Compound, Symmetry, Case, Method, Remark, Result
amorphous In-Ga oxide (In:Ga = 1:5), -, "O atom (bonded to 1 In and 2 Ga; 3.53 Å from the defect) at interstitial H (charge -1; as a hydroxyl; nearest metals Ga at 2.2 Å, In at 2.6 Å, Ga at 2.8 Å, Ga at 2.8 Å and Ga at 3.1 Å)", r2SCAN, "not checked against measurements; a learned potential made the glass; metals trap two of the electrons, and in HSE06 such forms are almost never as stable as charge +1; includes a lasting rearrangement of the glass; without the cell's charged background, about 0.2 eV higher per unit of positive charge; with the core hole its sign may differ", initial-state O 1s binding-energy shift (relative to its element's mean in the defect-free film) -1.13 eV; initial-state O 1s binding-energy shift (relative to the same atom without the defect) -1.12 eV
second transition state in the aqueous cleavage of the B-O bond of B(OH)2-OSi(OH)3 (a cluster model of borosilicate glass) by OH⁻, -, "no further explicit waters, etchant at 1 mol/L, associative path; at this point: B-O breaks", B3LYP-D4/C-PCM, -, B-O distance (bond to the leaving group) 2.254 Å; magnitude of the imaginary frequency 178 cm-1
amorphous In-Ga-O with In:Ga = 1:1, -, "O atom (neighbours Ga at 1.97 Å (which has 6 O), In at 2.14 Å (6 O), In at 2.23 Å (6 O), In at 2.47 Å (5 O); 3.54 Å from the defect) at an O vacancy holding one H (charge -1; as H on metal; the missing O was bonded to 3 In and 1 Ga; nearest metals Ga at 1.7 Å, In at 2.0 Å, In at 2.4 Å, In at 2.7 Å and In at 2.9 Å)", LAK on r²SCAN geometries, "such values missed their lab check; a learned potential made the glass; the structure isn't a minimum in HSE06; it may ionize in a larger cell; metals trap two of the electrons, and in HSE06 such forms are almost never as stable as charge +1; the sign means little, as η is near 1", quadrupole coupling C_Q of ¹⁷O 2.84 MHz; field-gradient asymmetry η 0.89
monoclinic ZrO2, P21/c, "C on O's site next to Y on Zr's site, charge 0, spin 1/2, on the O site with 3 Zr at a mean 2.09 Å, about C1 symmetry, nucleus: O with 3 Zr at 2.04 to 2.15 Å, 2.74 Å from the atom with the most spin", r²SCAN on HSE06 geometries, in a test radical the isotropic part was over 25% off the all-electron value, isotropic ¹⁷O hyperfine coupling a -10.1 MHz; axial ¹⁷O hyperfine coupling b (A∥ = a + 2b) -4.17 MHz
bare GaP(110), -, "recoil ejection of Ga from the surface, kick along the outward normal to the Ga atom, which has 3 Ga-P bonds to the surface and lies 0.60 Å below the highest atom, 1.25 nm² cell at 0 K", r²SCAN molecular dynamics, "not checked against measurements; from the kinematics of one elastic head-on hit from behind, so not a sputtering threshold", minimum He ion energy to give the threshold recoil 33.5 eV; minimum Ne ion energy to give the threshold recoil 9.88 eV; minimum Ar ion energy to give the threshold recoil 7.43 eV; minimum Kr ion energy to give the threshold recoil 6.94 eV; minimum Xe ion energy to give the threshold recoil 7.59 eV; minimum electron energy to give the threshold recoil 185 keV
hexagonal titanium diboride (TiB₂), P6/mmm, "V impurity, Δμi ≤ 0 and vacancy E_f ≥ 0 as the only bounds on the rich limits, no limits from other compounds", optB86b-vdW on r²SCAN geometries, the same calculation in r2SCAN missed its lab check; may not be converged with the cell's size; this route is in doubt, "equilibrium activation energy of diffusion by Ti vacancies, from its most stable site (Ti-rich) 11.12 eV; equilibrium activation energy of diffusion by Ti vacancies, from its most stable site (B-rich) 7.83 eV"
α-cristobalite SiO₂(101) surface with 4.9 single silanol groups per nm², -, "C atom (in C12H31AlN3; bonded to 3 H and C; 1.8 Å above the adsorbate-free surface's top heavy atom; one of 3 alike) of reacted Al(NEt2)3 (turned into C12H31AlN3 (with H from the slab, on O)), surface coverage 0.61 nm⁻²", PBEsol ΔSCF on r²SCAN+rVV10 geometries, not checked against measurements; other products may be lower, core-level C 1s binding-energy shift (relative to C bonded to 3 H and C in gaseous Al(NEt2)3) 0.48 eV
hexagonal cadmium selenide (CdSe), P6₃mc, "(10-10) face, wurtzite phase, slab thickness 18.8 Å, optimized in a 1×1 cell, interplanar distance 2.50 Å at the cut, each surface terminated by Cd and Se, Cd site at a depth of 1.34 Å from the outermost atom", r2SCAN, -, outward displacement from the bulk site 0.12 Å; lateral displacement from the bulk site 0.06 Å; Bader charge 0.79 e; shortest Cd-Se distance 2.63 Å
H interstitial in amorphous In-W-O (In:W = 5:1), -, "sample #1 (165 atoms), Fermi level at the CBM, relative to ½H₂", HSE06, a learned potential made the glass; not checked against measurements; includes a lasting rearrangement of the glass, "formation energy at the most stable site (charge -1, as a hydroxyl beside two trapped electrons) -0.56 eV"
α-gallium nitride, -, "manganese dopant on a gallium site adjacent to the nitrogen vacancy (Mn(Ga)–V(N)), charge +1, spin 2, about Cs symmetry, nucleus: Ga with 4 N at 1.94 to 1.98 Å, 3.25 Å from the atom with the most spin", r²SCAN on HSE06 geometries, the isotropic part lacks core polarization; in a test radical the isotropic part was over 25% off the all-electron value, isotropic ⁶⁹Ga hyperfine coupling a 23.1 MHz; axial ⁶⁹Ga hyperfine coupling b (A∥ = a + 2b) 1.01 MHz
Cu substituting for Ti at the Σ13 (510)[001] symmetric tilt grain boundary in rock-salt TiN, -, 1 solute atom per 0.91 nm², r2SCAN, not checked against measurements, Rice-Wang change in the work of separation per solute atom (negative if embrittling) (solute at its most stable site on either fracture surface) -0.58 eV; change in the work of separation per area (solute at its most stable site on either fracture surface) -0.10 J/m²; free-surface segregation energy from a substitutional site in bulk TiN (negative if bound) (solute at its most stable site on either fracture surface) -1.36 eV
O substituting for N at the Σ7 (21-30) twin boundary in WC-type TaN, -, one solute atom per 0.90 nm², r2SCAN, not checked against measurements; the cut leaves faces that lie above the crystal's plain ones, Rice-Wang change in the work of separation per solute atom (negative if embrittling) (solute left where the cleavage finds it) 0.37 eV; change in the work of separation per area (solute left where the cleavage finds it) 0.07 J/m²; free-surface segregation energy from a substitutional site in bulk TaN (negative if bound) (solute left where the cleavage finds it) -0.99 eV
α-Al2O3, R-3c, "Mn on Al's site, net spin 3 μB at charge +1 and 4 μB at charge 0", HSE06 + one-dimensional multiphonon theory, "the carrier changes its orbital on the way; depends on where the coupling is taken; such values missed their lab check badly, and real capture can be far faster", direct multiphonon capture cross-section at 300 K (hole capture at charge 0) 2.9e-20 cm²; direct multiphonon capture cross-section at 150 K (hole capture at charge 0) 2.6e-20 cm²; direct multiphonon capture cross-section at 450 K (hole capture at charge 0) 4.9e-20 cm²; direct multiphonon capture coefficient at 300 K (hole capture at charge 0) 2.3e-13 cm³/s; activation energy of the capture cross-section near 300 K (hole capture at charge 0) 0.02 eV
gaseous RhF(CO)3, -, name: tricarbonylfluororhodium, binary-encounter-Bethe (BEB) theory on G0W0 levels//ωB97X-D3(BJ), not checked against measurements, "electron-impact ionization rate coefficient (Maxwellian electrons, kT = 2 eV) 3.4e-16 m³/s; electron-impact ionization rate coefficient (Maxwellian electrons, kT = 3 eV) 2.7e-15 m³/s; electron-impact ionization rate coefficient (Maxwellian electrons, kT = 5 eV) 1.7e-14 m³/s; electron-impact ionization rate coefficient (Maxwellian electrons, kT = 10 eV) 9.4e-14 m³/s"
Mo, Im-3m, "ordered alloy with Si on 1 of 16 Mo sites, neutral Mo15Si cell of symmetry Pm-3m, in tension along [100], other stresses relaxed", r2SCAN, -, true tensile stress (at 1% tensile strain) 3.45 GPa; true tensile stress (at 2.5% tensile strain) 8.24 GPa; true tensile stress (at 5% tensile strain) 15.3 GPa; true tensile stress (at 7.5% tensile strain) 20.7 GPa; true tensile stress (at 10% tensile strain) 24.6 GPa; true tensile stress (at 12.5% tensile strain) 26.3 GPa
amorphous phase of In-Ga-Zn-O with 2:1:3 cation stoichiometry, -, "12 Ga atoms, melt-quench model no. 4, without defects", LAK on r²SCAN geometries, such values missed their lab check; a learned potential made the glass, mean size of the quadrupole coupling C_Q of ⁷¹Ga (over all) 14.9 MHz; mean size of the quadrupole coupling C_Q of ⁷¹Ga (over the 10 bonded to 4 O) 14.6 MHz
ordered Hf₀.₅Zr₀.₅O₂, Pc, "scandium dopant on a hafnium site adjacent to a tungsten dopant on a hafnium site (Sc(Hf)–W(Hf)), +1 charge state, polar o-phase, Hf and Zr ordered on alternate (001) planes", r2SCAN, -, Bader charge of O (one atom 0.9 Å from the defect's centre) -1.11 e; Bader charge of O (one atom 2.0 Å from the defect's centre) -1.31 e; Bader charge of O (one atom 2.3 Å from the defect's centre) -1.32 e; Bader charge of O (one atom 2.5 Å from the defect's centre) -1.23 e; Bader charge of O (mean over 2 atoms 2.6 Å from the defect's centre) -1.27 e; Bader charge of O (one atom 2.9 Å from the defect's centre) -1.35 e
Si diffusion along the coincidence interface of Ir(111) with Ti-terminated TiN(111), -, "matched at 16:13 surface cells, rotated by 13.9°, TiN strained by 0.8% and 0.8%", r2SCAN, "this method missed its lab check; an idealized interface; metastable, as the host can rebuild around the defect", "activation energy including any defect formation (along [-101]) 3.01 eV; activation energy including any defect formation (along [1-21]) 3.01 eV; activation energy in the easiest direction minus the bulk's -0.20 eV; activation energy in the easiest direction minus the bulk's, plus the segregation energy -0.28 eV"
interstitial O near the interface of SiO2 on Si(110), -, "4.8 Å into the amorphous SiO2 from interface 1, bonded to 2 Si at charge 0, bonded to 2 Si at charge -2", HSE06, one site in one model; one charge is only metastable; the defect moves or rebonds away from this site; not converged with the cell's size; its depth differs with its charge; this method missed its lab check, transition level above valence band of Si (-1/-2) -0.71 eV; transition level below conduction band of Si (-1/-2) 1.84 eV; transition level above valence band of amorphous SiO2 (-1/-2) 2.88 eV; transition level below conduction band of amorphous SiO2 (-1/-2) 4.59 eV
wet-etch step in which aqueous F⁻ breaks the Al-N bond of the AlN cluster model Al(NH₂)₂(NH₃)-NHAl(NH₂)₂(NH₃), -, "3 extra explicit H2O, [etchant] = 1 M, incoming ligand coordinates to the metal first", r²SCAN-D4/SMD//B3LYP-D4, "this method missed its lab check; includes the metal's uptake of water; the metal may hold too few waters; forms with a further bridge, which can be much lower, were left out", Gibbs energy of the product complex relative to the separated reactants (25 °C) -138.6 kJ/mol
one F atom replacing one O atom in amorphous In-Zn oxide (In:Zn atomic ratio 1:3), -, "at the oxygen position bound to zinc at 1.95, 2.00 and 2.03 Å and to indium at 2.05 Å before defect formation", r2SCAN, a learned potential made the glass; not checked against measurements; one site in one model; includes a lasting rearrangement of the glass, "Fermi level, counted upwards from the conduction band minimum, at which the ion takes two electrons and parts into a neutral O vacancy and a distant ion (charge +1) 0.78 eV"
2H-tungsten disulfide, -, "carbon dopant on a sulfur site adjacent to a carbon dopant on a sulfur site (C(S)–C(S)), 2H polytype, at the measured lattice, charge -2, D3h symmetry, local vibrational mode: the 3rd highest of 5, shared by the defect's C and C", PBEsol, -, harmonic wavenumber 673 cm-1
bulk SiGe (F-43m) in which 3.12% of the germanium sites are occupied by vanadium (impurity density 7.3×10²⁰ cm⁻³), -, "non-SOC calculation, ordered alloy host at its undoped r2SCAN lattice constants, periodic neutral impurity array", TASK on r²SCAN geometries, the same calculation in HSE06 missed its lab check, optical effective mass (undoped host with as many holes in rigid bands) 0.293 m_e; unscreened plasma energy (undoped host with as many holes in rigid bands) 1.86 eV
HfSiO₄ (amorphous), -, "reaction Si-O + NH3 → Si-NH2 + H-O of one molecule with one Si-O bond, for cleavage of one typical 1.59 Å bond between the Si under attack (bound to 4 O) and the departing O (bound to 1 Si and 1 Hf, bond angle 157°)", PBE0-D3(BJ) on r²SCAN+rVV10 geometries, the same calculation in r2SCAN+rVV10 missed its lab check on reaction energies; a learned potential made the glass; other bonds change too; the search is unsure in glasses with a metal; the attacked bond doesn't fully break, "reaction energy (from the free gas and the empty glass, negative if favourable) 0.48 eV"